First-principles data

crystal; space group; functional; remark; energy of mixing from PdAu2Sn4 and PdAu2In4 in the C2/m structure [meV/atom]
Pd2Au4InSn7; P1; PBEsol; doubtful: the cell and its end members may not have kept one structure; 3.872